Calculated properties

Calculations on oxygen vacancy in 1:3:6 amorphous In-Ga-Zn oxide (In:Ga:Zn cation ratio) (realization no. 3 of the 154-atom cell) with HISS + transition-state theory with r2SCAN prefactors (remark: a learned potential made the glass; not checked against measurements) yield a lg(D0 / cm² s⁻¹), charge state +2, Arrhenius fit over 100–400 °C of -0.7. Calculations on an O vacancy in amorphous Ga-Zn oxide (Ga:Zn = 2:1) (168-atom sample no. 2) with HISS + transition-state theory with r2SCAN prefactors (remark: a learned potential made the glass; not checked against measurements) yield a lg(D0 / cm² s⁻¹), charge state +2, Arrhenius fit over 100–400 °C of -0.2.